Calculated properties

1. amorphous SiO2 of ordinary density, built by bond switching, one HCl molecule, at one cell's bottleneck, in a ring of 7 Si and 7 O atoms, centred 2.36 Å from the nearest atom of the undisturbed glass, closest contact H to O 1.47 Å: transition-state theory on r2SCAN+rVV10 (remark: not checked against measurements; the glass is a bond-switching model; may hold only below about 10^5 Pa; uncertain by an order of magnitude or more; a real film may be far more permeable) decadic logarithm of the gas permeability coefficient in mol·m⁻¹·s⁻¹·Pa⁻¹ for that cell at infinite dilution and 25 °C -33.0
2. CoSi (P2_13), free-standing 0.62 nm thick (110) film, 12 atomic layers, Si-terminated on both faces and cut 0.58 Å above the next Co/Si layer, with an ordered F adlayer of 3.7 atoms/nm² on the top face: RPBE on rescaled r2SCAN geometries (remark: functionals differ widely on its moments) maximum atomic magnetic moment 0.64 Bohr magnetons, lowest site magnetic moment (largest moment taken as positive) -0.01 Bohr magnetons, sum of local magnetic moments per 17-atom cell 2.24 Bohr magnetons
3. initially bare rutile SnO2(110), after replacing 2.3 O per nm² by S, surface unit cell of 1.29 nm²: RPBE//r2SCAN+rVV10 (remark: sensitive to the slab's thickness) vacuum level shift relative to the unmodified surface, referenced to the electrostatic potential deep in the slab 0.10 eV
4. amorphous In-Ga mixed oxide with a molar In-to-Ga ratio of 3:1, O atom (bonded to 3 In; 3.39 Å from the defect) at interstitial H (charge -1; as H on metal; nearest metals Ga at 1.6 Å, In at 2.3 Å, In at 3.0 Å, Ga at 3.4 Å and In at 3.5 Å): HSE06 on r2SCAN geometries (remark: such values missed their lab check; a learned potential made the glass; usually not the lowest form at this charge; includes a lasting rearrangement of the glass) oxygen-17 quadrupolar coupling C_Q 3.91 MHz
5. Pt (Fm-3m), kink in the B step (close-packed, with a triangular microfacet) on the (111) surface, unreconstructed, from the vicinal (13 15 7) surface with kinks 9.7 Å apart and terraces 8.0 Å wide: LDA on rescaled PBEsol geometries (remark: the same calculation in r2SCAN+rVV10 missed its lab check; not converged with the slab's thickness or the k-mesh) kink formation energy Ek 320 meV, inverse linear density of thermal kinks estimated at 25 °C with no kink–kink interaction 35000 nm, inverse linear density of thermal kinks estimated at 200 °C with no kink–kink interaction 350 nm, inverse linear density of thermal kinks estimated at 400 °C with no kink–kink interaction 35 nm
6. clean, distorted cubic TaN(100) surface, surface Ta atom (bonded to 5 N, and to C of the adsorbate; 2.6 Å below the adsorbate-free surface's top heavy atom) beside reacted CF2 (split into C (on N and Ta) and 2 × F (on Ta)), 0.65 nm⁻² coverage: r2SCAN+rVV10 (remark: the thin slab distorts; the surface is metastable, as it has a lower form; other products may be lower) shortest Ta-N bond distance 2.18 Å, largest bond length d(Ta–N) 2.33 Å, Ta–C bond length to the adsorbate 2.77 Å
7. Ti3SiC2 (P6_3/mmc), Na dopant on a Ti site, most favorable crystallographically distinct site: r²SCAN (remark: not checked against measurements) dissolution energy of Na with elemental bulk Na and Ti as reference states 4.50 eV
8. InAlP2 (P-4m2) with 1.56% of the P sites occupied by Te (3.4×10²⁰ cm⁻³), ordered alloy, periodically repeated neutral dopants, lattice constants fixed at the undoped r2SCAN values, no SOC: TASK on r2SCAN geometries (remark: not checked against measurements) valence-band shift ΔEv relative to the undoped crystal, aligned at the host cores -0.019 eV, valence-band-edge spectral weight after doping 99 %, projection of the VBM state onto Te 1.2 %, shift of the conduction band minimum on doping, referenced to the host atomic cores -0.054 eV, band-unfolding weight of the CBM state 96 %, tellurium character of the conduction band edge 1.2 %
9. TiN (Fm-3m), Ir dopant on a Ti site, Δμi ≤ 0 and vacancy E_f ≥ 0 as the only bounds on the rich limits, no limits from other compounds: optB86b-vdW on r2SCAN geometries (remark: not checked against measurements) defect formation energy of dissolved Ir, Ti-rich chemical potentials, bulk Ir reference 5.65 eV, defect formation energy of dissolved Ir, N-rich chemical potentials, bulk Ir reference 3.13 eV
10. GaN, complex formed by a N interstitial and a H interstitial, spin state with total moment 0 μB for defect charge +2 and 1 μB for defect charge +1: DD-r2SCAN (remark: the pair isn't bound at some charges) mass-weighted displacement ΔQ between charge states +2 and +1 2.51 amu^½ Å, largest single-atom relaxation between charge states +2 and +1 0.22 Å
11. gas-phase DEA channel yielding RuI(CO)⁻ and neutral allyl from Ru(allyl)I(CO): CCSD(T)//ωB97X-D3(BJ) (remark: not checked against measurements; some of this molecule's thresholds have a large triples correction) 0 K thermochemical threshold energy 0.86 eV
12. amorphous In-Ga mixed oxide with a molar In-to-Ga ratio of 2:1, H atom (neighbours Ga at 1.53 Å (which has 3 O), In at 2.38 Å (5 O); nearest O at 2.40 and 2.57 Å) at an O vacancy holding one H (charge -1; as H on metal; the missing O was bonded to 2 In and 2 Ga; nearest metals In at 1.6 Å, In at 2.0 Å, Ga at 2.2 Å, Ga at 3.0 Å and Ga at 3.3 Å): LAK on r2SCAN geometries (remark: such values missed their lab check, which had only other elements; a learned potential made the glass; it may ionize in a larger cell; metals trap two of the electrons, and in HSE06 such forms are almost never as stable as charge +1; includes a lasting rearrangement of the glass) ²H quadrupole coupling C_Q (eQV_zz/h) 0.090 MHz, quadrupolar asymmetry 0.06